DFT results

When the Na6AsBi(11-20) surface [P-6m2] (10.5 Å film) is calculated with PBEsol, the EA is 3.2 eV.